Simulation summary

formula  symmetry  functional  remark  ΔH_f [eV per atom]
Hf4CoNi3Si4  Pm  DFT (r2SCAN)  -  -0.89
Sn2PtS4Se2  C2/m  r2SCAN+D3(BJ)  -  -0.56
CdGa4Se7  C2/c  DFT (r2SCAN)  -  -0.64
YScAl2N4  R3m  SevenNet-l3i5 (machine-learned potential)  -  -1.36
Al2Te2ClBr  Cm  r2SCAN+rVV10+SOC  -  -1.02
Pb7STe6  R-3m  DFT (r2SCAN)  -  -0.52
AuGaSTe  P3m1  rev-vdW-DF2  -  -0.09
Hf3PtS4Te4  P2/m  rev-vdW-DF2  -  -0.91
Li2BaNb2O7  I4/mmm  DFT (PBEsol)  -  -2.79
Ga3AlNBi3  Pmm2  DFT (LDA)  -  0.04
FeCo3  I4/mmm  DFT (LDA)  doubtful: it includes the strain energy of another functional's geometry  0.09
Zr4ZnCdO  P-1  DFT (r2SCAN)  -  -0.94